{"compound": "Sr3Ni2As4", "space_group": "C2/m, no. 12", "method": "r²SCAN", "DOS at the Fermi level [per eV per atom]": 0.43}
{"compound": "Hf6CrGa2", "space_group": "P-62m, no. 189", "method": "r²SCAN", "DOS at the Fermi level [per eV per atom]": 0.65}
{"compound": "Sc2AgZn3", "space_group": "Fmmm, no. 69", "method": "r²SCAN", "DOS at the Fermi level [per eV per atom]": 0.51}
{"compound": "LaScCo4B4", "space_group": "P4/mmm", "method": "r²SCAN", "DOS at the Fermi level [per eV per atom]": 0.30}
{"compound": "ScNiRuAl", "space_group": "F-43m, no. 216", "method": "r²SCAN", "DOS at the Fermi level [per eV per atom]": 0.17}
{"compound": "Ni5PtAl6", "space_group": "Cmmm, no. 65", "method": "r²SCAN", "DOS at the Fermi level [per eV per atom]": 0.38}
{"compound": "A15 V3As", "method": "r²SCAN", "DOS at the Fermi level [per eV per atom]": 0.40}
{"compound": "Ti12Zn3Sb", "space_group": "Pmmm", "method": "r²SCAN", "DOS at the Fermi level [per eV per atom]": 0.73}
{"compound": "CaLa3Sn2", "space_group": "Ibam, no. 72", "method": "r²SCAN", "DOS at the Fermi level [per eV per atom]": 0.38}
{"compound": "Y2ZnBi4", "space_group": "P-4m2, no. 115", "method": "r²SCAN+rVV10", "DOS at the Fermi level [per eV per atom]": 0.26}
{"compound": "InGa4Sn2", "space_group": "C2/c, no. 15", "method": "r²SCAN", "DOS at the Fermi level [per eV per atom]": 0.28}
{"compound": "Y3Cu4Zn4", "space_group": "Immm, no. 71", "method": "r²SCAN", "DOS at the Fermi level [per eV per atom]": 0.74}
{"compound": "La6GeSb2Te3", "space_group": "C2/m", "method": "r²SCAN+rVV10", "DOS at the Fermi level [per eV per atom]": 0.38}
{"compound": "Rb3Ce3CdS8", "space_group": "R-3m, no. 166", "method": "r²SCAN+rVV10", "DOS at the Fermi level [per eV per atom]": 0.92}
{"compound": "ordered Ba3PtI0.5Br1.5", "space_group": "C2/m, no. 12", "method": "r²SCAN+rVV10", "DOS at the Fermi level [per eV per atom]": 0.41}
{"compound": "ordered ZrCu2Ga0.5Al0.5", "space_group": "P-3m1, no. 164", "method": "r²SCAN", "DOS at the Fermi level [per eV per atom]": 0.38}
{"compound": "RhPd4Au", "space_group": "C2/m, no. 12", "method": "r²SCAN", "DOS at the Fermi level [per eV per atom]": 0.97}
{"compound": "Nb3V8Mo", "space_group": "P3m1", "method": "r²SCAN", "DOS at the Fermi level [per eV per atom]": 0.63}
{"compound": "ZrFeCoSn", "space_group": "F-43m, no. 216", "method": "r²SCAN", "DOS at the Fermi level [per eV per atom]": 0.34}
{"compound": "Sr3MgAl8", "space_group": "R3m, no. 160", "method": "r²SCAN", "DOS at the Fermi level [per eV per atom]": 0.48}
{"compound": "L13 Pt3Cu", "method": "r²SCAN", "DOS at the Fermi level [per eV per atom]": 0.73}
{"compound": "Mg3PtIn", "space_group": "C2/m, no. 12", "method": "r²SCAN", "DOS at the Fermi level [per eV per atom]": 0.23}
{"compound": "NbRh2Pd", "space_group": "P4/mmm", "method": "r²SCAN", "DOS at the Fermi level [per eV per atom]": 0.83}
{"compound": "ScMgPdAu", "space_group": "F-43m, no. 216", "method": "r²SCAN", "DOS at the Fermi level [per eV per atom]": 0.51}